DFT results

* ZrPdIn₂ in Cmcm: r2SCAN+rVV10 atomic volume 20.0 Å3/atom
* HgGa₄As₄S in R3m, (11-20) surface plane, t_film = 6.0 Å: DFT-r2SCAN calculated energy gap 0.89 eV